Simulation summary

underdense amorphous InGaZnO₄ of density 5.24 g/cm³, O atom (of a hydroxyl; neighbours Zn at 1.96 Å (which has 4 O), Zn at 2.01 Å (4 O); H at 0.967 Å; 0.97 Å from the defect) at interstitial H (charge -1; as a hydroxyl; nearest metals Zn at 2.4 Å, Zn at 2.4 Å, Ga at 2.7 Å, In at 3.0 Å and Zn at 3.4 Å) / r²SCAN (remark: such values missed their lab check; a learned potential made the glass; metals trap two of the electrons, and in HSE06 such forms are almost never as stable as charge +1; includes a lasting rearrangement of the glass) / quadrupole coupling C_Q of ¹⁷O -6.60 MHz / field-gradient asymmetry η 0.30
a-In–Ga–Zn–O with cation ratio In:Ga:Zn = 1:1:2, O atom (bonded to 2 In and 2 Zn at 1.96 to 2.28 Å), defect-free, quenched sample 5 / LAK on r2SCAN geometries (remark: such values missed their lab check; a learned potential made the glass) / quadrupole coupling C_Q of ¹⁷O -1.92 MHz